First-principles data

With r2SCAN+rVV10, we obtain for ScSbF6 [No. 1] a calculated least direct gap of 4.72 eV.
Calculations on the (010) facet of Ba2Fe3PdAs4 [No. 72] with DFT-r2SCAN yield a work function of 1.88 eV.
With DFT-r2SCAN, we obtain for the (001) facet of copper niobium sulfide (Cu3NbS4) [No. 82] a surface energy of 0.12 J/m².
With r2SCAN+DMFT at 600 K with no U on the anions and a fixed double counting, we obtain for RbTiTe2 [No. 166] (double counting: fixed, bands: r2scan, kelvin: 600) a magnetic ions' share of the states at the poorer edge of the gap by DMFT, taken as 0 if there is no gap or a wide band sets it of 0.00 %.